Simulation summary

When Se3TeW2 (No. 187) (elements: metals) is calculated with r²SCAN+rVV10, the energy of the cheapest swap of two unlike atoms is 6.71 eV. When Cs2GaSe5Ta (No. 5) (elements: metals) is calculated with r²SCAN+rVV10, the energy of the cheapest swap of two unlike atoms is 1.64 eV. We ran DFT (r2SCAN) on MnN2Zn (No. 156) (elements: metals) and found that its energy of the cheapest swap of two unlike atoms is 1.88 eV. We ran DFT (r2SCAN) on Ca3NSb (No. 194) and found that its energy of the cheapest swap of two unlike atoms is 7.41 eV. We ran r²SCAN+rVV10 on MgAgAs-type BiNiPr (elements: metals) (remark: another defect is cheaper) and found that its energy of the cheapest swap of two unlike atoms is 6.11 eV. We ran DFT (r2SCAN) on Cu2ZnSiSe2S2 (C2) and found that its energy of the cheapest swap of two unlike atoms is 0.20 eV. When OsTeS (P213) (elements: metals) is calculated with DFT (r2SCAN), the energy of the cheapest swap of two unlike atoms is 4.37 eV. We ran DFT (r2SCAN) on RhSbSe (No. 198) (elements: metals) and found that its energy of the cheapest swap of two unlike atoms is 4.65 eV. We ran r²SCAN+rVV10 on BaMn2As2 (I4/mmm) (elements: metals) (remark: another defect is cheaper) and found that its energy of the cheapest swap of two unlike atoms is 5.70 eV. When Cs2ZnTiSe4 (Fddd) (elements: metals) is calculated with r²SCAN+rVV10, the energy of the cheapest swap of two unlike atoms is 1.09 eV. We ran r²SCAN+rVV10 on LaCuTe2 (Pnma) (remark: another defect is cheaper) and found that its energy of the cheapest swap of two unlike atoms is 1.32 eV. We ran r²SCAN+rVV10 on Os2As3Se (C2/m) (elements: metals) and found that its energy of the cheapest swap of two unlike atoms is 4.73 eV.